orthorhombic Ni2Fe3 (Pmna) by r²SCAN -> mean Bader basin volume (Fe) 11.2 Å³, mean Bader basin volume (Ni) 11.7 Å³